{"compound": "C", "space_group": "Fd-3m", "system": "Al on C's site next to Sn on C's site, charge 0, spin 1/2, about Cs symmetry, nucleus: C with 4 C at 1.48 to 1.59 Å, 2.3 Å from the atom with the most spin, mean of 2 alike", "method": "r2SCAN on HSE06 geometries", "remark": "in a test radical the isotropic part was over 25% off the all-electron value", "isotropic ¹³C hyperfine coupling constant [MHz]": 35.3, "dipolar ¹³C hyperfine coupling constant T (A∥ = a_iso + 2T) [MHz]": 1.91}
{"compound": "zincblende SiC", "system": "gold-on-silicon substitution, 3C polytype, charge +1, spin 1, about C1 symmetry, nucleus: C with 3 Si at 1.86 to 1.90 Å and 1 Au at 2.10 Å, 3.46 Å from the atom with the most spin", "method": "PBEsol on HSE06 geometries", "remark": "the ground state is unsure", "isotropic ¹³C hyperfine coupling constant [MHz]": 7.40, "dipolar ¹³C hyperfine coupling constant T (A∥ = a_iso + 2T) [MHz]": 9.15, "atomic spin population (Voronoi partitioning) [electrons]": 0.223}